Calculated properties

| Formula | Symmetry | System | Functional | Result | experiment |
|---|---|---|---|---|---|
| TiGaBr6 | R-3 | - | hybrid DFT (HSE06) | formation energy -1.03 eV per atom | - |
| Zr5Mn3 | P4/mmm | - | PET-OMat-S (machine-learned potential) | shear modulus (Hill average) 20.38 GPa; Young's modulus (Hill average) 57.34 GPa; elastic constant C11 205.7 GPa; elastic constant C12 61.39 GPa; elastic constant C13 66.43 GPa; elastic constant C33 137.4 GPa | - |
| cubic Sr2MoCdO6 | Fm-3m | - | M06-HF | computed band gap 10.32 eV | - |
| orthorhombic Y4PtTe3 | Cmmm | - | SevenNet-l3i5 (machine-learned potential) | bulk modulus 52 GPa | - |
| rhombohedral C4Cl3CoO4Ge | R3 | - | DD-r²SCANH | computed band gap 6.70 eV | - |
| trigonal ordered Ba0.5Sr0.5Sc2O4 | P-31m | - | DFT (PBEsol) | elastic constant C33 113.8 GPa; elastic constant C44 34.45 GPa; Poisson's ratio (Hill average) 0.435 | - |
| trigonal Ta2TiSi3C6 | P3m1 | +3% biaxial strain in the (11-20) plane | DFT (r2SCAN) | energy relative to the unstrained cell 28.16 meV/atom; mean in-plane stress, positive in tension 12.21 GPa | - |
| monoclinic VPtGe | P21/m | - | HISS+SOC | computed band gap 0.00 eV | - |
| monoclinic In2NbVO8 | P2 | - | hybrid DFT (HSE06) | computed smallest direct gap 3.559 eV | - |
| trigonal W3NbAl2N2 | P3m1 | - | DFT (PBEsol) | density of states within about 0.2 eV of the Fermi level 0.687 states/eV per atom | - |
| CuMnO2 | P-1 | - | MS0 | net magnetic moment 0.00 μB per atom | - |
| ScBr2I | C2/m | -2.4% biaxial strain in the (001) plane | r²SCAN+D3(BJ) | hole mass (harmonic mean over directions) 0.761 m_e; energy relative to the unstrained cell 6.457 meV/atom; mean in-plane stress, positive in tension -1.282 GPa | - |
| hexagonal ZnIn2S4 | P-3m1 | - | r²SCAN+D3(BJ) | mean electron effective mass 0.23 electron masses | - |
| trigonal Zn3Se2Te | P31m | - | DFT (PBEsol) | hole mass (harmonic mean over directions) 0.232 m_e | - |
| rhombohedral PtZr3S6Se2 | R-3m | +1.6% uniaxial strain along [0001] | hybrid DFT (HSE06) | volume 23.5 Å³ per atom | - |
| SrHfO3 | P4mm | - | HSE06@PBE | computed band gap 5.56 eV | SrHfO3 (cubic perovskite, Pm-3m): band gap = 6.1 eV |
| tetragonal CoNi2Hg | P4/mmm | - | DFT (PBEsol) | volume 12.8 Å³ per atom | - |
| tetragonal Co2PtPd | P4/mmm | +0.5% uniaxial strain along [001] | DFT (LDA) | density of states within about 0.2 eV of the Fermi level 1.153 states/eV per atom; spin polarisation near the Fermi level -66.08 %; largest spin moment on one atom 1.849 μB; magnetocrystalline anisotropy (positive for an easy axis) 0.478 meV/atom; magnetocrystalline anisotropy per volume (positive for an easy axis) 6.129 MJ/m³; orbital moment of the most magnetic element 0.099 μB | - |
| trigonal V3FeAl2C2 | P3m1 | +2% biaxial strain in the (0001) plane, other dimensions held | DFT (PBEsol) | density of states within about 0.2 eV of the Fermi level 0.540 states/eV per atom; spin polarisation near the Fermi level -18.29 %; largest spin moment on one atom 1.442 μB; energy relative to the unstrained cell 11.34 meV/atom; mean in-plane stress, positive in tension 7.763 GPa | - |
| orthorhombic PbCd4Se5 | Imm2 | - | DFT (r2SCAN) | hole mass (harmonic mean over directions) 2.294 m_e | - |
| tetragonal SnO2 | P42/mnm | on the lattice of TiO2 | GW (G0W0 from PBEsol) | computed smallest direct gap 5.026 eV | unstrained SnO2 (P42/mnm): band gap = 3.6 eV (bulk) |
| tetragonal HfTiNbSn | P4mm | -0.8% biaxial strain in the (001) plane | hybrid DFT (HSE06) | density of states within about 0.2 eV of the Fermi level 0.451 states/eV per atom; mean Fermi velocity 5.121 10⁵ m/s; energy relative to the unstrained cell 1.668 meV/atom; mean in-plane stress, positive in tension -1.763 GPa | - |
| orthorhombic La3Cu | Cmcm | - | DFT (PBEsol) | formation energy -0.06 eV per atom | - |
| SbSe2 | Pa-3 | - | PBEsol+D3(BJ) | density of states within about 0.4 eV of the Fermi level 0.824 states/eV per atom | - |